Simulation summary

r²SCAN+rVV10 gives a neutral S atom on Ge's site in clean Ge(001)-2×1, strained by −3.0% in its plane (1.20 nm² cell) (remark: includes a rearrangement of the surface; the dopant has lost some of that site's bonds) a d̄(S–host), third layer, inter-row site of 2.41 Å and a mean nearest-neighbour S–host distance in the fourth atomic layer, below a dimer row of 2.37 Å.

r²SCAN+rVV10 gives a neutral S atom on C's site in H/diamond(111) (surface cell area 0.88 nm²) (remark: a carrier lies partly on the slab's underside; includes a rearrangement of the surface) a mean distance from S in the second atomic layer to its bonded host neighbours of 1.77 Å.

r²SCAN+rVV10 predicts that a neutral S atom on P's site in clean GaP (110) facet (surface cell area 1.25 nm²) has an average distance from the sulfur atom in the uppermost atomic layer to the host atoms bonded to it of 2.37 Å, a mean distance from S in the second atomic layer to its bonded host neighbours of 2.43 Å, an average bond distance ⟨r⟩ to the surrounding host atoms for S in the third atomic plane of 2.46 Å, a mean host–S bond length, layer 4 of 2.45 Å and an average S–host bond length for S in the sixth atomic layer of 2.44 Å.